DFT-r2SCAN gives Si on the In site neighboring Ti on the In site in c-In2O3 (q = +2, point group C1) an interatomic distance d_Si–O from the defect Si, averaged over 4 adjacent O atoms of 1.690 Å and a net spin magnetic moment of 0 μ_B.
r2SCAN on HSE06 geometries gives Cu on the Hf site in hafnon (HfSiO4) (charge 0, spin 3/2, about Cs symmetry, nucleus: O with 1 Si at 1.63 Å, 1 Cu at 1.98 Å and 1 Hf at 2.27 Å, 1.98 Å from the atom with the most spin) (remark: a lower, rearranged state exists; the ground state is unsure; in a test radical the isotropic part was over 25% off the all-electron value) an isotropic ¹⁷O hyperfine constant A_iso of -24.9 MHz and a ¹⁷O dipolar hyperfine coupling T (A∥ = a_iso + 2T) of -7.23 MHz.
DFT-r2SCAN gives a Ga atom (bonded to 5 O; to 4 O without the defect; 2.59 Å from the defect) at interstitial H (charge +1; as a hydroxyl; nearest metals Ga at 2.4 Å, Zn at 2.5 Å, Ga at 2.6 Å, Ga at 3.0 Å and Ga at 3.1 Å) in amorphous ternary oxide containing gallium and zinc in a mole ratio of 2 to 1 (remark: not checked against measurements; a learned potential made the glass; without the cell's charged background, about 0.2 eV higher per unit of positive charge; with the core hole its sign may differ) a Ga 1s binding energy shift in the initial-state approximation, relative to the Ga mean in the pristine film of 0.65 eV and an initial-state Ga 1s core-level binding energy shift relative to the same atom in the defect-free structure of 0.39 eV.
ωB97M-V//ωB97X-D3(BJ) gives the gas-phase protolysis Ti(N(CH3)2)3Cp + HCOOH → Ti(N(CH3)2)2(HCOO)Cp + HN(CH3)2 (remark: this method missed its lab check on activation energies; a lower saddle may exist) an enthalpy of the singlet transition state for step 2 of 2 relative to the separated reactants at 298 K of -57.2 kJ/mol.
RPBE//rev-vdW-DF2 gives the elementary step SiH4* → SiH3* + H* on F-covered Ru(0001) with 11.8 preadsorbed F atoms per nm² (surface cell area 1.02 nm²) (remark: the barrier may be too high, as the path starts above the reactants' lowest state; the layer rearranges into a higher form than its reference, and a lower one may exist; a lower path, on which other bonds change too, may exist; the barrier may be too low, as DFT didn't follow the whole path) an E_TS − E_IS, with the adsorbed reactant as initial state of 1.23 eV.
PBEsol ΔSCF on r2SCAN geometries predicts that an O atom (bonded to 1 Si at 1.62 Å, 1 Al at 1.82 Å and 1 Ti at 2.23 Å; bonded to the added Al; 2.2 Å into the amorphous SiO2 from the electrode's outer plane) at Al on N's site (2.0 Å into the amorphous SiO2 from the electrode's outer plane) in a stack of TiN(001)/a-SiO2/TiN(001) stack with 1.7 extra O atoms per nm² (remark: atoms' shifts narrowly missed their lab check; one small model of the interface; atoms move off their sites; the oxide's binding energies are probably too high) has an O 1s core-electron binding energy (CEBE) from the Fermi level, with one-line calibration to experiment of 531.99 eV.
LAK on r2SCAN geometries predicts that an O atom (bonded to 2 Ga and 1 Zn; 3.76 Å from the defect) at an O vacancy holding two H (charge 0; as two H on metals; the missing O was bonded to 3 In and 1 Zn; nearest metals In at 2.0 Å, In at 2.1 Å, Zn at 2.5 Å, In at 2.6 Å and Zn at 3.2 Å) in amorphous 2:1:3 indium-gallium-zinc oxide (remark: such values missed their lab check; a learned potential made the glass) has an electric quadrupole coupling constant C_Q of the O-17 nucleus of 3.99 MHz.
r2SCAN on HSE06 geometries gives Ag on Ga's site in beta-Ga2O3 (space group C2/m) (charge +1, spin 1/2, on the Ga site with 6 O at a mean 2.00 Å, about C1 symmetry, nucleus: O with 2 Ga at 1.87 to 2.00 Å and 1 Ag at 2.00 Å, 3.23 Å from the atom with the most spin) (remark: the sign means little, as η is near 1) a ¹⁷O C_Q of 8.03 MHz.
DFT-r2SCAN gives an additional He atom in a-Ti35Al15N50 (in one cell, at the highest saddle of the easiest endless path, with nearby atoms N 1.95, N 2.04, Ti 2.18, Ti 2.27, Ti 2.60 Å away, without zero-point energy) (remark: not checked against measurements; the glass itself settled at a site, which makes this unsure; for H in metallic glasses such barriers are mostly above the measured ones; a learned potential made the glass) an activation energy for diffusion of 2.00 eV.
r2SCAN molecular dynamics gives one impact of a neutral 35 eV Ar atom on bare TiN(100) (incident along the normal, on a line that passes 1.08 Å from N at the top and 1.12 Å from Ti 0.2 Å below the top, slab at 0 K, depths below the host's highest atom, negative above it) (remark: one trajectory, not a mean) a r(projectile–nearest atom) at t = 30.2 fs of 1.66 Å, a r(projectile–nearest atom) at t = 50.6 fs of 2.13 Å, a r(projectile–nearest atom) at t = 104.2 fs of 2.55 Å, a r(projectile–nearest atom) at t = 135.1 fs of 3.14 Å, a r(projectile–nearest atom) at t = 149.7 fs of 3.26 Å and a r(projectile–nearest atom) at t = 178.3 fs of 3.74 Å.
HSE06-D3(BJ)//r2SCAN+rVV10 with a ωB97M-V cluster correction predicts that the reaction O-H* + Mg(EtCp)2 → O-Mg(EtCp)* + EtCpH (first ligand exchange) on OH-terminated α-cristobalite SiO2(101) with 4.9 OH nm⁻² as single silanols (1.63 nm² supercell) (remark: not checked against measurements; a ligand has slipped in that state) has an E(pre-reaction complex) − E(surface) − E(gas-phase reactant) of -1.07 eV.
HISS gives interstitial-type O defect near the boundary of non-crystalline HfO2 on non-crystalline Al2O3 (distance to interface 1 = 5.5 Å, in a-Al2O3, local coordination 1 Al + 1 O at q = +1, 3 Al at q = -2) (remark: one site in one model; a metastable level in HSE06; not converged with the cell's size; the same calculation in HSE06 missed its lab check) a (-1/-2) charge transition level above the VBM of amorphous HfO2 of 2.12 eV.
r2SCAN + T-matrix and Boltzmann transport predicts that a Pt interstitial in beta-SiC (q = +2, defect density 1×10²⁰ cm⁻³, without phonon-carrier scattering) (remark: this method missed its lab check on dopants that give free carriers; the defect's scattering is probably a little low; may not be converged in the phonon mesh) has a lattice thermal conductivity κ_L at 300 K for a boundary mean free path of 20 nm of 26.5 W m⁻¹ K⁻¹, a lattice thermal conductivity κ_L at 300 K for a boundary mean free path of 100 nm of 51.7 W m⁻¹ K⁻¹ and a lattice thermal conductivity κ_L at 300 K for a boundary mean free path of 1000 nm of 73.9 W m⁻¹ K⁻¹.
DFT-HSE06 predicts that substitutional Au neighboring a Na interstitial in Si (charge -1, spin 1/2, about C1 symmetry, nucleus: Na with 9 Si at 2.52 to 2.78 Å and 1 Au at 2.57 Å, part of the defect, 2.77 Å from the atom with the most spin) (remark: the isotropic part lacks core polarization) has an a_iso(²³Na) of -2.99 MHz and a ²³Na axial hyperfine parameter b (with A∥ = a + 2b) of 1.53 MHz.
DFT-HSE06 gives Hf on W's site beside O on Se's site in free-standing monolayer 2H-WSe2 (remark: not checked against measurements) a binding energy E_b for neutral pair from neutral constituents (positive means attraction) of 0.53 eV.
BEEF-vdW on rescaled rev-vdW-DF2 geometries gives outward H diffusion at the Al-terminated (110) surface of γ-TiAl (indices of the four-atom cell, the most weakly bound atom of an adsorbed layer of 10.2 H atoms/nm² (7 per cell), with the others left on the surface, from its most stable site 2.15 to 5 Å deep to that up to 2.15 Å deep) (remark: not checked against measurements) an overall energy barrier without zero-point correction of 0.52 eV.